- HfNb2 intermetallic (Fd-3m): r²SCAN E_f 0.06 eV atom⁻¹
- LiAcOS (P4/nmm): r²SCAN E_f -2.71 eV atom⁻¹
- K3MnCl7 (potassium manganese chloride) (P4/mbm): r2SCAN+U+rVV10 E_f -1.69 eV atom⁻¹
- Tl2PbUBr8 (thallium lead uranium bromide) (P-1): r2SCAN+U E_f -1.26 eV atom⁻¹
- Ba4Co6F19 (barium cobalt fluoride) (C2): r2SCAN+U E_f -3.05 eV atom⁻¹
- BaMgZn2Al (I4mm): r²SCAN E_f -0.14 eV atom⁻¹
- Mg2AgSn (P4/mmm): r²SCAN E_f -0.14 eV atom⁻¹
- ZrCrSi2 (zirconium chromium silicide) (Pbam): r²SCAN E_f -0.57 eV atom⁻¹